{"formula": "orthorhombic CuSiO3", "sg": "Pmma, orthorhombic", "xc": "r²SCAN+U+rVV10", "enthalpy of formation [eV per atom]": -2.15}
{"formula": "tetragonal SrPt2O5", "sg": "P4_2/mnm, tetragonal", "xc": "r²SCAN", "enthalpy of formation [eV per atom]": -1.25}
{"formula": "tetragonal TiPt6Sn", "sg": "P4/mmm, tetragonal", "xc": "r²SCAN", "enthalpy of formation [eV per atom]": -0.66}
{"formula": "rhombohedral K2CoTe3O12", "sg": "R-3m, rhombohedral", "xc": "r²SCAN+U", "enthalpy of formation [eV per atom]": -1.31}
{"formula": "Hf7Ge16SiO48", "sg": "P2", "xc": "r²SCAN", "enthalpy of formation [eV per atom]": -2.36}
{"formula": "TiSi2P2SeS", "sg": "Pnma", "xc": "r²SCAN", "enthalpy of formation [eV per atom]": -0.31}
{"formula": "HfTi2PbC2", "sg": "P63/mmc", "xc": "r²SCAN", "enthalpy of formation [eV per atom]": -0.84}
{"formula": "hexagonal AgAu6Sc7O14", "sg": "P6_3/m, hexagonal", "xc": "r²SCAN", "enthalpy of formation [eV per atom]": -2.45}
{"formula": "orthorhombic Sc7O6N2", "sg": "Cmcm, orthorhombic", "xc": "r²SCAN", "enthalpy of formation [eV per atom]": -3.15}
{"formula": "TlIn5Hf2(BO3)8", "sg": "R-3", "xc": "r²SCAN", "enthalpy of formation [eV per atom]": -2.50}
{"formula": "Hf16C15", "sg": "R-3m", "xc": "r²SCAN", "enthalpy of formation [eV per atom]": -1.06}
{"formula": "chalcopyrite ZnGeP2", "sg": "I-42d", "experimental value": "formation enthalpy -96.7 kJ/mol, or -0.251 eV/atom", "xc": "HSE06", "enthalpy of formation [eV per atom]": -0.28}
{"formula": "monoclinic La8Ga16O35Se", "sg": "C2, monoclinic", "xc": "r²SCANh", "enthalpy of formation [eV per atom]": -2.58}
{"formula": "hexagonal Zr3N2Se2", "sg": "P6_3/mmc, hexagonal", "xc": "r²SCAN", "enthalpy of formation [eV per atom]": -1.66}
{"formula": "cubic Ga2Th2O7", "sg": "Fd-3m, cubic", "xc": "r²SCAN", "enthalpy of formation [eV per atom]": -2.97}
{"formula": "trigonal RbTl2I3", "sg": "P-3m1, trigonal", "xc": "r²SCAN", "enthalpy of formation [eV per atom]": -1.06}
{"formula": "rhombohedral Ba2Zn(BO3)F3", "sg": "R3m, rhombohedral", "xc": "r²SCAN", "enthalpy of formation [eV per atom]": -3.12}
{"formula": "rhombohedral MgAuScO3", "sg": "R3m, rhombohedral", "xc": "r²SCAN", "enthalpy of formation [eV per atom]": -2.60}
{"formula": "tetragonal Ba2Y2Sc6Zn2In2O3", "sg": "I4/mmm, tetragonal", "xc": "r²SCAN", "enthalpy of formation [eV per atom]": -1.34}
{"formula": "Al2CTe", "sg": "I-42d", "xc": "HSE06+D3", "enthalpy of formation [eV per atom]": -0.24}
{"formula": "Li2Ba2Sr2Sc2HfO8Te2", "sg": "I4/mmm", "xc": "r²SCAN", "enthalpy of formation [eV per atom]": -3.04}
{"formula": "orthorhombic MgRhTl", "sg": "Cmcm, orthorhombic", "xc": "r²SCAN", "enthalpy of formation [eV per atom]": -0.21}
{"formula": "rhombohedral SrPdF6", "sg": "R-3, rhombohedral", "xc": "r²SCAN", "enthalpy of formation [eV per atom]": -2.59}
{"formula": "orthorhombic Li4Mn2TiSnO8", "sg": "P222_1, orthorhombic", "xc": "r²SCAN+U", "enthalpy of formation [eV per atom]": -2.33}